Calculated properties

* LiAm(CO3)2 in C2/c, monoclinic: r²SCAN magnetic moment 0.60 μB/atom
* Cr8ZnAl3 in P4/mmm, tetragonal: r²SCAN magnetic moment 0.00 μB/atom
* CsV3Br12 in R3c: r²SCAN+U+rVV10 magnetic moment 0.25 μB/atom
* Nb6MnFe in I4/mmm, tetragonal: r²SCAN magnetic moment 0.00 μB/atom